Calculations on an O vacancy near the interface of HfO2/SiO2 on Si(110) (1.9 Å into the amorphous SiO2 from interface 1, the upper (110) face of Si against SiO2, at a site bonded to 2 Si) with r2SCAN meta-GGA (remark: one site in one model; shallow levels aren't counted) yield a q for all E$_F$ within the Si band gap of 0.00 e.
Calculations on the fluorine–nitrogen-vacancy complex in the vicinity of the Si(001)–Si$_2$N$_2$O interface (0.2 Å into the Si from interface 1) with TASK (remark: one site in one model; shallow levels aren't counted) yield a q for all E$_F$ within the Si band gap of 0.00 e.
With r2SCAN meta-GGA, we obtain for Hf on Si's site near the interface of Hf0.5Zr0.5O2/SiO2 on Si(001) (1.5 Å into the amorphous SiO2 from interface 2, the first interface of SiO2 with Hf0.5Zr0.5O2, at a site bonded to 4 O) (remark: one site in one model; shallow levels aren't counted) a q for all E$_F$ within the Si band gap of 0.00 e.
With TASK, we obtain for a Si vacancy defect near the (001) Si/Si$_4$O$_5$N$_2$ interface (5.1 Å into the Si from interface 1, at a site bonded to 4 Si) (remark: one site in one model; shallow levels aren't counted; a nearby site is lower; a lower state of another sort isn't counted) a q for all E$_F$ within the Si band gap of 0.00 e.
Calculations on N on Si's site with added H near the interface of SiO2 on Si(001) (model 3) (3.9 Å into the Si from interface 1) with r2SCAN meta-GGA (remark: one site in one model; shallow levels aren't counted) yield a q for all E$_F$ within the Si band gap of 0.00 e.
Calculations on interstitial H near the interface of Si3N4 on Si(111) (2.4 Å into the Si from interface 2, bonded to 1 Si at charge +1, bonded to 1 Si at charge -1) with HSE06 hybrid DFT (remark: one site in one model; shallow levels aren't counted) yield a q for all E$_F$ within the Si band gap of 1 e.
With HSE06 hybrid DFT, we obtain for Si on Al's site near the interface of Al2O3 on Si(001) (1.6 Å into the amorphous Al2O3 from interface 2, the lower (001) face of Si against Al2O3, at a site bonded to 4 O) (remark: one site in one model; shallow levels aren't counted) a q for all E$_F$ within the Si band gap of 1 e.
Calculations on interstitial O near the interface of ZrO2/SiO2 on Si(001) (6.5 Å into the Si from interface 1, the upper (001) face of Si against SiO2, bonded to 2 Si at charge 0) with TASK (remark: one site in one model; shallow levels aren't counted) yield a q for all E$_F$ within the Si band gap of 0.00 e.
Calculations on In on Si's site with added H near the interface of HfO2 on Si(001) (3.0 Å into the Si from interface 1, the upper (001) face of Si against HfO2) with r2SCAN meta-GGA (remark: one site in one model; shallow levels aren't counted; its depth differs with its charge) yield a q for all E$_F$ within the Si band gap of 0.00 e.